## AgCuGa2O4 (P-6m2), -1.2% biaxial strain in the (0001) plane
PBEsol results
volume per atom: 11.2 Å³/atom

## ScInOSe2 (P4/nmm)
HSE06 results
remark: without LO-TO splitting
highest-frequency Γ mode without LO–TO splitting: 574 cm^-1

## CsAgAlF6 (C2)
r2SCAN results
calculated density: 3.804 g cm⁻³
nearest-neighbor distance averaged over all atoms: 1.974 angstrom
a-axis lattice constant: 5.651 angstrom
b-axis length: 9.327 angstrom
c: 6.324 angstrom
conventional-cell β: 91.19 °

## NbSi (Pnma)
OFR2 results
electronic density of states near the Fermi level (within about 0.2 eV): 0.555 states/eV per atom

## In2AlAs3 (P-3m1)
MS1 results
volume per atom: 21.3 Å³/atom

## Pb5S4Te (P3m1)
PBEsol results
remark: doubtful
average electron effective mass: 0.33 m_0

## In3GaAlAs2Sb3 (Cm)
MACE-MPA-0+D3(BJ) (machine-learned potential) results
isotropic shear modulus μ (Hill approximation): 21.24 GPa
VRH-averaged elastic modulus E: 56.09 GPa
maximum phonon frequency at Γ (simulation cell): 310.4 cm^-1
ΔE_mix vs. Cm Ga4AlAs2Sb3 and Cm In4AlAs2Sb3: 2.510 meV/atom
Poisson's ratio (Voigt–Reuss–Hill average): 0.320
empirically estimated Vickers hardness: 3.208 GPa

## InAl3AsSb3 (R3m)
r2SCAN results
frequency of the lowest Γ-point optical mode (negative values denote imaginary frequencies): 58.57 cm^-1

## Ca2Rh3Zn (R-3m)
PBEsol+SOC results
electronic density of states near the Fermi level (within about 0.2 eV): 0.844 states/eV per atom

## TiSiC2 (R3m)
r²SCAN+D3(BJ) results
frequency of the lowest Γ-point optical mode (negative values denote imaginary frequencies): 74.84 cm^-1
ε_∞ (isotropic average): 12.07
polarization-averaged long-wavelength refractive index: 3.474

## Ba2AuCu2 (R-3m)
SOGGA results
enthalpy of formation: -0.13 eV per atom

## ZrWGe2Si2 (C2/m)
PBEsol results
calculated density: 8.456 g cm⁻³
nearest-neighbor distance averaged over all atoms: 2.687 angstrom
a-axis lattice constant: 8.986 angstrom
b-axis length: 3.300 angstrom
c: 6.789 angstrom
conventional-cell β: 111.6 °